Computed values

Ca2InOsO6 [P21/c] was studied in r²SCAN, where its modulus of elasticity in shear equals 75 GPa and its E-modulus equals 196 GPa.
Within r²SCAN, Fe13Pb2 [P-1] is found to have a modulus of elasticity in shear of 54 GPa and an E-modulus of 142 GPa.
PmCu3 [P63/mmc] was studied in r²SCAN, where its modulus of elasticity in shear equals 27 GPa and its E-modulus equals 74 GPa.
La3ZrSb5 [P63/mcm] was studied in r2SCAN+rVV10, where its modulus of elasticity in shear equals 38 GPa and its E-modulus equals 95 GPa.
Within r²SCAN, Sr2PtZn3 [Fmmm] is found to have a modulus of elasticity in shear of 18 GPa and an E-modulus of 48 GPa.
Within r²SCAN, Y6CdTl5 [Cmmm] is found to have a modulus of elasticity in shear of 22 GPa and an E-modulus of 59 GPa.
Sc4HfN5 [I4/mmm] was studied in r²SCAN, where its modulus of elasticity in shear equals 178 GPa and its E-modulus equals 423 GPa.
Within r2SCAN+rVV10, Al3Si [Pm-3m] is found to have a modulus of elasticity in shear of 22 GPa and an E-modulus of 60 GPa.
Nb6Si5 [Ibam] was studied in r²SCAN, where its modulus of elasticity in shear equals 116 GPa and its E-modulus equals 290 GPa.
Within r²SCAN, D023 ZrAl3 [I4/mmm] is found to have a modulus of elasticity in shear of 91 GPa and an E-modulus of 214 GPa. In the lab, it shows a Young's modulus of 196 GPa (tetragonal).
La3Te4 [I-43d] was studied in r²SCAN, where its modulus of elasticity in shear equals 22 GPa and its E-modulus equals 58 GPa.
Within r2SCAN+rVV10, Pd2BiTe [P-6m2] is found to have a modulus of elasticity in shear of 27 GPa and an E-modulus of 76 GPa.
Mg2CdZnSe4 [I-42m] was studied in r²SCAN, where its modulus of elasticity in shear equals 19 GPa and its E-modulus equals 52 GPa.
P2Se3 [P21/c] was studied in r2SCAN+rVV10, where its modulus of elasticity in shear equals 12 GPa and its E-modulus equals 31 GPa.
Sc3SiC [Pm-3m] was studied in r²SCAN, where its modulus of elasticity in shear equals 94 GPa and its E-modulus equals 222 GPa.
ZnBe2S3 [Fdd2] was studied in r2SCAN+rVV10, where its modulus of elasticity in shear equals 55 GPa and its E-modulus equals 138 GPa.